Computed values

InMe2Cl adsorbed on α-cristobalite SiO2(101) with 4.9 single silanols per nm² (coverage 0.61 × 10¹⁴ cm⁻², molecular state) was studied in HSE06-D3//r2SCAN+rVV10 (remark: the same calculation in r2SCAN+rVV10 missed its lab check; counts from the monomer, though the vapour can be largely dimers), where its adsorption energy (negative if bound) equals -1.28 eV.

Within r2SCAN+rVV10, GaMe3 adsorbed on chlorinated monoclinic HfO2(-111), with 2.3 terminal Cl and 6.9 bridging Cl per nm² (coverage 0.76 × 10¹⁴ cm⁻², molecular state) (remark: not checked against measurements) is found to have an adsorption energy (negative if bound) of -0.51 eV.

Within r2SCAN+rVV10, atomic Br adsorbed on hydroxylated α-Al2O3(0001), with 15.3 bridging OH per nm² (surface concentration 0.73E14 cm-2) (remark: not checked against measurements) is found to have an adsorption energy (negative if bound) of -0.99 eV and an adsorption energy (against half a free Br2 molecule) of 0.18 eV.

Within ωB97M-V//r2SCAN+rVV10, SiMe3(NMe2) adsorbed on Si(100)-(2×1), with one Cl on each dimer atom (coverage 0.85 × 10¹⁴ cm⁻², molecular state) (remark: not checked against measurements) is found to have an adsorption energy (negative if bound) of -0.50 eV.

Ru(10-11) with adsorbed CH3NC(CH3)NCH2 was studied in r2SCAN+rVV10//rev-vdW-DF2 (remark: the same calculation in rev-vdW-DF2 missed its lab check), where its adsorption energy (negative if bound) equals -4.17 eV and its formation energy (against CH4(g), NH3(g) and H2(g)) equals 2.75 eV.

Mo(321) with adsorbed C2H4 was studied in RPBE//rev-vdW-DF2 (remark: the same calculation in rev-vdW-DF2 missed its lab check), where its adsorption energy (negative if bound) equals -0.79 eV and its formation energy (against CH4(g) and H2(g)) equals 1.63 eV.